Simulation summary

crystal & space group & method & remark & magnetic moment [μB/atom] \\
\hline
Mo₅Mn₃Mg₂N₁₀ & R3m & r2SCAN & - & 0.00 \\
BeBr₂ & P4₂/nmc & r2SCAN+rVV10 & - & 0.00 \\
Al₃MgNOF₁₂ & R3m & r2SCAN+rVV10 & - & 0.00 \\
ordered AgAlTe₁.₅S₀.₅ & C2 & r2SCAN+rVV10 & - & 0.00 \\
chalcopyrite MgSiAs₂ & - & r2SCAN & - & 0.00 \\
Ra16Lu8Ta7NbO48 & Fm-3m & PBE0 & - & 0.00 \\
Tb₃PS₂ & Immm & PBEsol & 4f moments left out & 0.00 \\
AgBi2Cu3O7 & P2/m & HSE06 & the magnetic order is undecided & 0.05 \\